r2SCAN+rVV10 run on Cl_S adjacent to V_S in the same S plane, free-standing 2H-MoS2 single layer (remark: a lower bound, as the guest's own compounds aren't counted; not checked against measurements) finished: E_f (q = 0, Mo-rich, μ_Cl from Cl2 gas) = 0.64 eV, E_f (q = 0, S-rich, μ_Cl from Cl2 gas) = 3.42 eV